Crystal	Symmetry	Functional	Result	measured
orthorhombic TbNiGe₂	Cmcm, orthorhombic	r²SCAN	crystallographic density D_x 8.56 g/cm3; energy relative to competing phases -18 meV/atom; electronic density of states at the Fermi level N(E_F) 0.39 per eV per atom	-
rhombohedral Na₄BaO₃	R3̄, rhombohedral	r²SCAN	crystallographic density D_x 3.62 g/cm3; E_coh per atom 3.51 eV/atom	-
tetragonal ErZrRu₂	P4/mmm, tetragonal	PBEsol	crystallographic density D_x 10.89 g/cm3; electronic density of states at the Fermi level N(E_F) 0.36 per eV per atom	-
ScMn4Al8	I4/mmm	r²SCAN	crystallographic density D_x 4.10 g/cm3; energy relative to competing phases 14 meV/atom; E_coh per atom 3.86 eV/atom; electronic density of states at the Fermi level N(E_F) 0.28 per eV per atom	-
monoclinic LiGa₃O₅	C2/m, monoclinic	r²SCAN	crystallographic density D_x 5.59 g/cm3; energy relative to competing phases 141 meV/atom; E_coh per atom 4.72 eV/atom	-
orthorhombic Sr₂LaVO₆	Cmc2₁, orthorhombic	r²SCAN	crystallographic density D_x 4.67 g/cm3; energy relative to competing phases 3 meV/atom; E_coh per atom 6.17 eV/atom	-
tetragonal MgSb₂As₂	P4₁2₁2, tetragonal	r²SCAN	crystallographic density D_x 5.09 g/cm3; energy relative to competing phases 35 meV/atom; E_coh per atom 2.75 eV/atom	-
hexagonal LaCuSn	P6₃/mmc, hexagonal	r²SCAN	crystallographic density D_x 7.06 g/cm3; energy relative to competing phases -49 meV/atom; E_coh per atom 4.35 eV/atom; electronic density of states at the Fermi level N(E_F) 0.16 per eV per atom	-
monoclinic LiNbB₂O₆	P2₁, monoclinic	r²SCAN	crystallographic density D_x 2.88 g/cm3; E_coh per atom 6.39 eV/atom	-
orthorhombic SrSeF	Cmce, orthorhombic	vdW-DF3-opt2	crystallographic density D_x 4.76 g/cm3; energy relative to competing phases 34 meV/atom	-
Zn2Th5As2N6	R-3m	r²SCAN	crystallographic density D_x 9.09 g/cm3; E_coh per atom 5.97 eV/atom	-
rhombohedral PbB₂TeO₆	R3̄, rhombohedral	r2SCAN+rVV10	crystallographic density D_x 5.87 g/cm3; energy relative to competing phases 147 meV/atom; E_coh per atom 5.36 eV/atom	-
tetragonal Rb₂CaH₄	I4/mmm, tetragonal	r²SCAN	crystallographic density D_x 2.40 g/cm3; energy relative to competing phases 4 meV/atom; E_coh per atom 2.28 eV/atom	-
NpAu2Si2	I4/mmm	r²SCAN	crystallographic density D_x 12.13 g/cm3; energy relative to competing phases -71 meV/atom; E_coh per atom 4.63 eV/atom; electronic density of states at the Fermi level N(E_F) 0.26 per eV per atom	-
tetragonal LiBa₂LuSi₂	P4̄m2, tetragonal	r²SCAN	crystallographic density D_x 4.87 g/cm3; energy relative to competing phases 6 meV/atom; E_coh per atom 3.75 eV/atom; electronic density of states at the Fermi level N(E_F) 0.03 per eV per atom	-
O1-CoO2	P-3m1	r²SCAN	crystallographic density D_x 4.92 g/cm3; E_coh per atom 4.47 eV/atom	-
MgGeTe2	P-3m1	r2SCAN+rVV10	crystallographic density D_x 5.48 g/cm3; E_coh per atom 3.19 eV/atom	-
orthorhombic La₂AlSi₂	Cmcm, orthorhombic	r²SCAN	crystallographic density D_x 4.92 g/cm3; energy relative to competing phases 29 meV/atom; electronic density of states at the Fermi level N(E_F) 0.42 per eV per atom	-
tetragonal TmRuSi	P4/nmm, tetragonal	r²SCAN	crystallographic density D_x 8.92 g/cm3; energy relative to competing phases 18 meV/atom; electronic density of states at the Fermi level N(E_F) 0.54 per eV per atom	-
tetragonal LaCo₂B₂	I4/mmm, tetragonal	r²SCAN	crystallographic density D_x 7.01 g/cm3; energy relative to competing phases -64 meV/atom; E_coh per atom 5.59 eV/atom; electronic density of states at the Fermi level N(E_F) 0.40 per eV per atom	-
orthorhombic LiCe₂N₃	Immm, orthorhombic	r2SCAN+rVV10	crystallographic density D_x 6.10 g/cm3; energy relative to competing phases 23 meV/atom; E_coh per atom 5.53 eV/atom	-
La3Si6N11	P4bm	r²SCAN	crystallographic density D_x 4.87 g/cm3; energy relative to competing phases -29 meV/atom; E_coh per atom 6.15 eV/atom	-
Ni3Te2	P21/m	r²SCAN	crystallographic density D_x 8.27 g/cm3; energy relative to competing phases 13 meV/atom; E_coh per atom 3.85 eV/atom; electronic density of states at the Fermi level N(E_F) 0.74 per eV per atom	-
LiCoO2	Fd-3m	r²SCAN	crystallographic density D_x 5.14 g/cm3; energy relative to competing phases -52 meV/atom; E_coh per atom 4.75 eV/atom	LiCoO2 (R-3m): density 5.01 g/cm³ (298 K)
tetragonal Th₂Ge₂As	I4/mmm, tetragonal	r2SCAN+rVV10	crystallographic density D_x 9.01 g/cm3; energy relative to competing phases 156 meV/atom; E_coh per atom 5.71 eV/atom; electronic density of states at the Fermi level N(E_F) 0.44 per eV per atom	-
rhombohedral ScNbN₂	R3̄m, rhombohedral	PBE	crystallographic density D_x 6.27 g/cm3; E_coh per atom 6.94 eV/atom; electronic density of states at the Fermi level N(E_F) 0.37 per eV per atom	-
hexagonal Na₂CuAg₃	P6₃/mmc, hexagonal	r²SCAN	crystallographic density D_x 6.21 g/cm3; energy relative to competing phases 62 meV/atom; E_coh per atom 2.44 eV/atom; electronic density of states at the Fermi level N(E_F) 0.27 per eV per atom	-
monoclinic CuGa₂PS₆	Cc, monoclinic	LDA	crystallographic density D_x 3.66 g/cm3	-
orthorhombic BaY₂Te₄	Pnma, orthorhombic	r2SCAN+rVV10	crystallographic density D_x 5.54 g/cm3; energy relative to competing phases -42 meV/atom; E_coh per atom 4.84 eV/atom	-
orthorhombic Ba₂(PO₄)I	Pbcm, orthorhombic	r²SCAN	crystallographic density D_x 5.15 g/cm3; energy relative to competing phases 26 meV/atom; E_coh per atom 5.45 eV/atom	-
Ba3SrTa2O9	P63/m	r²SCAN	crystallographic density D_x 6.74 g/cm3; energy relative to competing phases -31 meV/atom; E_coh per atom 6.57 eV/atom	-
monoclinic Cs₃ScBr₆	P2₁/c, monoclinic	r2SCAN+rVV10	crystallographic density D_x 3.81 g/cm3; energy relative to competing phases 40 meV/atom; E_coh per atom 3.58 eV/atom	-